## Fe2Co(131) surface [Cmcm]
r2SCAN results
workfunction: 4.91 eV